wurtzite GaN, interstitial F atom complexed with a Mn dopant on a Ga site (Fᵢ–Mn_Ga), charge 0, spin 3/2, about Cs symmetry, nucleus: Ga with 4 N at 1.93 to 1.96 Å, 3.19 Å from the atom with the most spin, mean of 2 alike by DFT-HSE06 -> C_Q(⁶⁹Ga) 7.60 MHz, η 0.67, atomic spin population (Voronoi partitioning) 0.003 electrons, s contribution to the site's PAW-sphere spin magnetisation 0.003 electrons, integrated p spin density inside the atomic PAW sphere 0.002 electrons, d-orbital spin population in the atom's PAW sphere -0.003 electrons